With r2SCAN with HSE06's shift, we obtain for amorphous Al–Ge–Y–O (21.5 at.% Al, 11.7 at.% Ge, 4.5 at.% Y and 62.3 at.% O) (remark: a learned potential made the glass) a computed Tauc gap of 4.900 eV and a refractive index at 633 nm of 1.738. With r2SCAN with HSE06's shift, we obtain for amorphous GeTeSe (atomic ratio Ge:Te:Se = 29:33:38) (remark: a learned potential made the glass; this method failed a lab check: Tauc gap, between like materials) a computed Tauc gap of 0.932 eV.